Simulation summary

NbCrGe(20-21) surface (P-62m, #189) (NSP calculation) was studied in PBEsol, where its surface energy σ equals 2.4 J m⁻².
Ti3Ni2Zn3 (P-62m) was studied in r2SCAN, where its compression modulus equals 137 GPa.
RuO2(100) surface (I41/amd, #141) was studied in r2SCAN, where its surface energy σ equals 1.1 J m⁻².
Sc5Sb4Te (Immm, #71) was studied in r2SCAN, where its E_form equals -1.2 eV/atom.